{"formula": "gas-phase reaction SiH2Br2 → SiH2Br + Br", "xc": "ωB97M-V//PBE0-D3(BJ) in PySCF", "remark": "not checked against measurements", "reaction enthalpy Δ_rH at T = 298 K [kJ mol⁻¹]": 383.6}
{"formula": "gas-phase oxidative addition of HCl to Ir(acac) to give IrH(acac)Cl", "case": "acac: acetylacetonate", "xc": "r2SCAN-D4//ωB97X-D3(BJ)", "remark": "the same calculation in ωB97M-V missed its lab check on transition metals' reaction enthalpies", "enthalpy change of the reaction at 298 K [kJ mol⁻¹]": -258.8}
{"formula": "gas-phase reaction Hf(nPr)(NMe2)3 → HfH(NMe2)3 + propene", "xc": "r2SCAN-D4//PBE0-D3(BJ)", "remark": "not checked against measurements", "reaction enthalpy ΔH_r at T = 298 K [kJ mol⁻¹]": 109.5}
{"formula": "gas-phase reaction Al(CH3CH(CH3)O)(CH3)2 + Si(O)(OSiH3)2 → Al(OSi(CH3)(OSiH3)2)(CH3CH(CH3)O)(CH3)", "case": "second reactant: a molecular model of a silanone, which is an Si=O; surface modeled: silica", "xc": "PBE0-D3(BJ)//ωB97X-D3(BJ)", "remark": "not checked against measurements; the new group bends back onto the metal, which a surface may not allow", "enthalpy change of the reaction at 298 K [kJ mol⁻¹]": -373.2}